Computed values

[ωB97X] La₂TeH₄ (R-3m): calculated energy band gap = 6.87 eV